Computed values

r²SCAN+rVV10 predicts that SiH3(NEt2) adsorbed on Si(111), with one H on each top Si atom (adsorbed as the whole molecule, 0.87 per square nanometre) has an E$_{def}$,surf of 0.00 eV, an adsorbate contribution to the deformation energy of 0.02 eV, an interaction energy of the deformed adsorbate and surface of -0.37 eV and an E$_{ads}$,nl (nonlocal dispersion part of the adsorption energy) of -0.30 eV.